Simulation summary

At the HSE06 on r2SCAN geometries level, an O atom (bonded to 1 In, 1 Ga and 1 Zn; to 1 In, 2 Ga and 1 Zn without the defect; 1.29 Å from the defect) at an O vacancy (charge +2; the missing O was bonded to 2 In and 1 Zn; nearest metals In at 2.2 Å, Ga at 2.4 Å, Zn at 2.7 Å, Ga at 3.0 Å and In at 3.0 Å) in amorphous InGaZnO4 (remark: such values missed their lab check; a learned potential made the glass) shows a ¹⁷O NMR quadrupolar coupling parameter C_Q of 4.74 MHz. At the optB88-vdW//rev-vdW-DF2 level, CHCHC adsorbed on the Ir(111) surface (remark: the same calculation in rev-vdW-DF2 missed its lab check) shows a formation energy w.r.t. CH4(g) + H2(g) of 3.06 eV. According to r2SCAN-D4//PBE0-D3(BJ), the gas-phase reaction As(OMe)3 + NH3 → As(NH2)(OMe)2 + MeOH (remark: not checked against measurements; the barrier from the reactants' complex may be much higher) has a ΔH‡ (298 K), one step, relative to separated reactants of 109.3 kJ mol⁻¹. At the harmonic transition-state theory on r2SCAN+rVV10//rev-vdW-DF2 level, the dissociation of Al(N(CH3)2)(Me-amd)* into Al(Me-amd)* and N(CH3)2* on Al/Co-terminated CoAl(110) (Me-amd: N,N'-dimethylacetamidinate) (remark: the same calculation in rev-vdW-DF2 missed its lab check on barriers; the slab's lower magnetic state isn't used) shows a log₁₀ of the forward rate constant k_f (s⁻¹) at 200 °C of 7.1, a log₁₀ of the forward rate constant k_f (s⁻¹) at 300 °C of 8.2, a log₁₀ of the forward rate constant k_f (s⁻¹) at 400 °C of 8.9 and a log10 of the reverse rate constant in s⁻¹ at 300 °C, per site at unit coverages of 8.0. According to HSE06-D3//r2SCAN+rVV10, HBr(ads) on dehydrated amorphous SiO2, 1.4 free OH per 100 Å², strained Si exposed (undissociated, 0.69 molecules/nm²) (remark: the same calculation in r2SCAN+rVV10 missed its lab check; one small patch, and a learned potential made the glass; the surface is metastable, as it has a lower form) has a binding energy to the surface (negative if bound) of -0.49 eV. At the r2SCAN with semicore states level, an In atom (bonded to 6 O at 2.15 to 2.23 Å) in non-crystalline In–Ga–Zn oxide with [In]:[Ga]:[Zn] = 2:1:1 (melt-quench model no. 1, without defects) (remark: such values missed their lab check, which had only other elements; a learned potential made the glass; the sign means little, as η is near 1) shows a nuclear quadrupole interaction constant C_Q(¹¹⁵In) of -69 MHz. At the transition-state theory on ωB97M-V//r2SCAN+rVV10 level, (cyclopentadienyl)tris(dimethylamido)hafnium adsorbed on a full inhibitor layer of methanethiol (bound by MeSH + OH* → CH3S* + H2O; 3.3 per nm²), less one molecule per cell, on a-HfO2 (6.7 OH/nm²) (surface cell area 1.19 nm²) (remark: not checked against measurements; one patch of a glass that a learned potential made; with estimated vibrations) shows an Arrhenius activation energy of molecular desorption at 250 °C of 1.28 eV, a log10 of the molecular desorption rate constant in s⁻¹ at 150 °C of 3.8, a log10 of the molecular desorption rate constant in s⁻¹ at 250 °C of 6.7 and a log10 of the molecular desorption rate constant in s⁻¹ at 350 °C of 8.7. According to transition-state theory on r2SCAN+rVV10 (no better than guessing on published processes), the initial uptake of tricarbonyl(trimethylenemethane)ruthenium after the inhibitor 3-hexyne (100 Pa; a layer with a one-molecule gap in each cell wherever it stays) on bare Co(0001) versus amorphous SiO2 with 4.1 OH per nm² (precursor at 10 Pa) (remark: this method missed its lab check on sticking probabilities; first steps on ideal surfaces, not a film's selectivity; one patch of a glass that a learned potential made; the reference surface relaxed to a lower form; the slab has a lower form; this approach missed its lab check on selectivity; uptake on Co(0001) is rough) has a log10 of the uptake rate ratio of Co(0001) to SiO2 at 150 °C of 1.6. According to r2SCAN, carbon [Fd-3m] (uniaxial tension along [100] superimposed on a constant hydrostatic tensile stress of 2 GPa, other stress components relaxed, stress and strain relative to the hydrostatic state) has a true tensile stress σ at ε = 1% of 10.7 GPa, a true tensile stress σ at ε = 2.5% of 26.5 GPa, a true tensile stress σ at ε = 5% of 51.7 GPa, a true tensile stress σ at ε = 7.5% of 75.3 GPa, a true tensile stress σ at ε = 10% of 97.2 GPa and a true tensile stress σ at ε = 12.5% of 117.5 GPa. At the optB88-vdW//rev-vdW-DF2 level, CCHC on O-precovered Ru(0001) (3.9 O/nm²) (supercell area of 1.02 nm²) (remark: the same calculation in rev-vdW-DF2 missed its lab check on clean surfaces) shows a formation energy w.r.t. CH4(g) + H2(g) of 4.01 eV and a shift in adsorption energy vs. the clean surface (positive if weaker) of 0.59 eV. At the optB88-vdW//rev-vdW-DF2 level, the reaction IrF6* + SiH3* → IrF5* + SiH3F* on Si-terminated IrSi(011) (axes b < a < c) (remark: this method puts whole depositions too far uphill) shows a reaction energy E_rxn, non-interacting separate adsorbates of -1.10 eV. At the r2SCAN+rVV10 level, a free-standing (100) film of 6 cation layers cut from rutile (P42/mnm) SnO2 (in-plane lattice relaxed, with areas as cut, bare) (remark: not checked against measurements) shows a lower principal in-plane strain from the bulk's lattice (positive if tensile) of -1.74 %, a higher principal in-plane strain from the bulk's lattice (positive if tensile) of 1.17 % and an energy gained by relaxing the in-plane lattice of 14.0 meV per cation. According to r2SCAN+rVV10, the band of the bend of CH bonded to two C and Hf (mixed with the bend of OH bonded to two Al; the 6th highest in wavenumber of 8 such; one mode per cell) at the reacting site after the step O-H* + Hf(MeCp)2Me(OMe) → O-Hf(MeCp)2(OMe)* + CH4 on hydroxylated α-Al2O3(0001), with 15.3 bridging OH per nm² (1.4 nm² cell) (remark: such values missed their lab check in r2SCAN+rVV10; the product may have lower forms) has a harmonic vibrational frequency of 894 cm^-1 and a harmonic vibrational frequency upon H-to-D isotopic substitution of 697 cm^-1. According to scalar-relativistic LDA, a single gas-phase pair of neutral H and Pb atoms (lowest-energy state found, separate α and β spatial orbitals) (remark: unlike r2SCAN's) has a net number of unpaired electrons at 0.8 Å of 1. At the HSE06-D3//r2SCAN+rVV10 level, SiPh(OMe)3 adsorbed on β-Si3N4(0001) with 6.0 F and 6.0 NH per nm² (undissociated, 0.67 molecules/nm²) (remark: not checked against measurements) shows a binding energy to the surface (negative if bound) of -0.83 eV. According to DD-PBE0, (N2)_i in amorphous In–Ga–Zn–O (In:Ga:Zn = 3:2:1) (adjacent to a void, where the charge 0 state is an N2 molecule with no metal bound to either N, Fermi energy at the conduction band edge, relative to gaseous N2) (remark: a learned potential made the glass; not checked against measurements; without dispersion; one site in one model) has a formation energy in charge state 0 of 1.37 eV. According to scalar-relativistic r2SCAN, the Xe–Xe pair (neutral atoms, isolated) (in the lowest electronic state located) has an ε_HOMO(R = 1.4 Å) of -2.45 eV, an ε_HOMO(R = 1.5 Å) of -2.49 eV, an ε_HOMO(R = 1.6 Å) of -2.19 eV, an ε_HOMO(R = 1.8 Å) of -2.52 eV, an ε_HOMO(R = 2 Å) of -2.59 eV and an ε_HOMO(R = 2.2 Å) of -3.59 eV. At the LDA level, wurtzite-type GaN doped with magnesium on 4.17% of the cation sites and oxygen on 4.17% of the anion sites (no applied stress, one quasirandom Ga46Mg2N46O2 supercell, single-domain homogeneous reversal by way of the h-BN-type structure) (remark: the same calculation in r2SCAN+rVV10 missed its lab check; real films switch at far lower fields) shows a forward intrinsic coercive field (maximum-slope estimate from the switching path) of 39.7 MV/cm and a backward intrinsic coercive field (maximum-slope estimate from the switching path) of 39.7 MV/cm. According to PBEsol, w-Al0.75Sc0.25N:La with La at 16.7% of cation sites (zero external stress, random alloy modelled by one Al28Sc12La8N48 SQS, no domain walls) (remark: not checked against measurements) has a piezoelectric stress constant e33 of 2.16 C m⁻², a piezoelectric stress constant e31 of -0.71 C m⁻², a piezoelectric stress constant e15 of -0.57 C m⁻² and a thin-film piezoelectric stress constant e31,f (clamped) of -1.97 C m⁻². According to PBEsol on r2SCAN geometries, an extra Mg atom in amorphous SiOₓ with x = 1.5 (charge 0, mean over cells) (remark: not checked against measurements; the glass is a bond-switching model; charge or spin leaves the guest in some cells; an electronic state is unsure; a lower path may be missing) has a diffusion barrier for 10 Å of travel starting at the global-minimum site of 2.35 eV. According to optB86b-vdW, an antiparallel bilayer of InSe in AbbA CbbC stacking (anion positions in capital letters, lowest atomic plane first) (remark: not checked against measurements) has an interlayer shear phonon frequency with the layers treated as rigid of 14.2 cm^-1 and an interlayer breathing mode frequency in the rigid-layer approximation of 22.1 cm^-1. According to scalar-relativistic LDA, a single gas-phase pair of neutral Sn and Pb atoms (energies in the center-of-mass system, collision at zero impact parameter, lowest state found) (remark: not checked against measurements) has a r_min(E = 300 eV) of 1.034 angstrom, a r_min(E = 1000 eV) of 0.776 angstrom and a r_min(E = 3000 eV) of 0.570 angstrom. According to RPBE, paired Ca and Si vacancies in calcium monosilicide [Cmcm] (remark: the same calculation in r2SCAN missed its lab check on diffusion in compounds; a lower path may exist; uses lower magnetic states in which it wasn't relaxed) has a migration energy along a of 2.15 eV, a sum of defect formation energy and migration barrier along a, stoichiometric crystal at 300 °C of 4.03 eV, a migration energy E_m (∥ b) of 2.31 eV and an activation energy Q for diffusion ∥ b, defect formation energy plus migration barrier, stoichiometric compound at 300 °C of 4.19 eV. At the PBE0-D3(BJ)//ωB97X-D3(BJ) level, the gas-phase dissociative electron attachment e⁻ + Zr(NEtMe)2 → Zr(NEtMe) + NEtMe⁻ (remark: not checked against measurements; a ground state's spin is unsure) shows a minimum energy thermochemically required for the reaction at 0 K of 3.39 eV. At the r2SCAN on HSE06 geometries level, the (Ge_Si–Zn_Si) defect complex in silicon (charge -1, spin 1/2, about Cs symmetry, nucleus: Si with 3 Si at 2.33 to 2.36 Å and 1 Zn at 2.35 Å, 3.88 Å from the atom with the most spin, mean of 2 alike) (remark: sensitive to the k-mesh; the isotropic part lacks core polarization) shows an isotropic HFCC of ²⁹Si of -12.9 MHz and an anisotropic ²⁹Si hyperfine constant b (A∥ = a + 2b) of -3.96 MHz. At the r2SCAN+rVV10 level, a surface In atom (bonded to 3 F and 3 O; 1.8 Å below the surface's top heavy atom) of fluorinated bixbyite In2O3(111) at a coverage of 10.1 F atoms nm⁻² (remark: one of several forms of this termination) shows a shortest In–F bond of 1.96 angstrom, a largest bonded In–F distance of 2.28 angstrom, a shortest In–O bond of 2.12 angstrom and a largest bonded In–O distance of 2.32 angstrom. According to PBEsol (partly with r2SCAN force constants) + T-matrix and Boltzmann transport, the B_C defect in 4H-silicon carbide (4H phase, carbon k position, q = -1, 1×10²⁶ defects/m³, orientation-averaged, no scattering by free electrons or holes) (remark: the same calculation in r2SCAN missed its lab check on dopants that give free carriers; the defect's scattering is probably a little low; the change in the bonds probably reaches beyond the atoms calculated) has a κ_L at 200 K of 797 W/(m K), a κ_L at 400 K of 251 W/(m K) and a κ_L at 600 K of 148 W/(m K). At the r2SCAN+rVV10 level, one CO2 molecule in amorphous SiBCN with 8% H (modelled as Si28B24N54C8H10) (at one cell's lowest site, centred 2.78 Å from the nearest atom of the undisturbed glass, closest contact O to H 2.20 Å, at rest) (remark: the glass is a bond-switching model; for the intact gas, which may also react with the glass) shows a highest harmonic frequency from the guest-only partial Hessian of 2390 cm^-1, an ω_harm of the guest (2nd highest mode, fixed host) of 1340 cm^-1, a 3rd highest harmonic normal-mode frequency of the gas species with the glass network fixed of 620 cm^-1, a guest harm. vib. freq. (4th highest, glass fixed) of 570 cm^-1, a guest harm. vib. freq. (5th highest, glass fixed) of 200 cm^-1 and a guest harm. vib. freq. (6th highest, glass fixed) of 140 cm^-1. At the RPBE//rev-vdW-DF2 level, adsorbed PF3 on the Al/Ni-terminated (110) surface of NiAl (supercell area of 0.94 nm²) (remark: not checked against measurements) shows a coverage-averaged adsorption energy at 1.1/nm², per adsorbate, negative when stable of -0.50 eV, a coverage-averaged adsorption energy at 2.1/nm², per adsorbate, negative when stable of -0.47 eV, a coverage-averaged adsorption energy at 3.2/nm², per adsorbate, negative when stable of -0.46 eV, a coverage-averaged adsorption energy at 4.3/nm², per adsorbate, negative when stable of -0.43 eV and a coverage-averaged adsorption energy at 5.3/nm², per adsorbate, negative when stable of -0.03 eV. According to transition-state theory on rev-vdW-DF2//r2SCAN+rVV10, the reaction [C2H3O2]* + HfCp2Cl2 → Cl* + [C2H3O2]Hf(C5H5)2Cl* (HfCp2Cl2 = dichlorobis(cyclopentadienyl)hafnium) at a full inhibitor layer of acetic acid (bound by AcOH → C2H3O2* + ½ H2; 7.4 per nm²), less one molecule per cell, on clean (110) surface of tungsten (cell footprint 1.48 nm², gas pressure set to 10 Pa) (remark: not checked against measurements; a structure isn't fully relaxed; an upper limit; from a constrained structure, not a true saddle; the true top may be higher; with estimated vibrations) has a log10 γ (γ = reaction probability per collision) at 250 °C of -23.2. At the RPBE on r2SCAN+rVV10 geometries level, a Pca2_1 ZrO2(111) ferroelectric capacitor with W(111) electrodes under short-circuit boundary conditions (6 cation monolayers, bcc tungsten epitaxially strained to the film, atomically sharp interfaces, single domain, P measured from cubic fluorite) (remark: the same calculation in r2SCAN+rVV10 missed its lab check; the electrode is strained by up to 7.2%; includes any change in the interface's bonding) shows an n-type Schottky barrier for P away from the electrode relative to P toward it of -0.16 eV. At the PBEsol level, rutile TiO2 with 2 Sc for Ti and 1 O vacancy in 8 formula units (lowest arrangement found, stress-free, space group Imm2) (remark: not checked against measurements) shows a lowest optical phonon frequency at q = 0 (23-atom cell, no non-analytic correction) of 110 cm^-1 and a max. optical phonon freq. at Γ (23-atom cell, no NAC) of 815 cm^-1.